DFT results

Q: What does r²SCAN give for cubic Co4 Nb1 Ni1 (F-43m)?
A: The Nb atomic magnetic moment μ(Nb) is -0.52 Bohr magnetons, the Co atomic magnetic moment μ(Co) is 1.79 Bohr magnetons and the Ni atomic magnetic moment μ(Ni) is 0.25 Bohr magnetons.